shorted MIM capacitor with a wurtzite Al$_{0.67}$Sc$_{0.33}$N(0001) dielectric and Pt(111) electrodes, 8 cation planes thick, ordered alloy with zigzag chains of the rarer cation, fcc Pt strained to fit the film, abrupt single-domain model, polarized from bottom to top, with one added H atom in the layer of cation plane 4 from the bottom, one per 55 Å², neutral cell, planes counted from the interface that the polarization points away from / r²SCAN+rVV10 (remark: not checked against measurements) / band shift due to the defect at cation plane 1, relative to E$_F$ -0.22 eV / band shift due to the defect at cation plane 2, relative to E$_F$ -0.38 eV / band shift due to the defect at cation plane 3, relative to E$_F$ -0.52 eV / band shift due to the defect at cation plane 4, relative to E$_F$ -0.87 eV / band shift due to the defect at cation plane 5, relative to E$_F$ -0.62 eV / band shift due to the defect at cation plane 6, relative to E$_F$ -0.46 eV